crystal & symmetry & method & cell volume per atom [Å^3/atom] \\
\hline
Ca$_{4}$YO$_{4}$N & No. 139 & r2SCAN+rVV10 & 13.9 \\
NaLi$_{2}$AlAs$_{2}$ & No. 122 & r2SCAN+rVV10 & 19.6 \\
Li3CoO4 & P-1 & r2SCAN+U & 8.1 \\
NaLaS$_{2}$ (sodium lanthanum sulfide) & No. 166 & r2SCAN+rVV10 & 25.1 \\
Li3Cu2P2 & P-4m2 & r²SCAN & 12.7 \\
PbZn2S2 & P3m1 & PBEsol & 22.3 \\
Cs$_{2}$Mo$_{3}$As$_{3}$ & No. 187 & r2SCAN+rVV10 & 27.8 \\
BaRhGe & No. 129 & r²SCAN & 29.5 \\
BaPdC$_{3}$ & No. 191 & PBEsol & 15.9 \\
CaPdP & No. 187 & r²SCAN & 19.9 \\
BaMg2Al2N4 & C2/m & r²SCAN & 13.0 \\
MgGaGe & P-62m & r²SCAN & 19.0 \\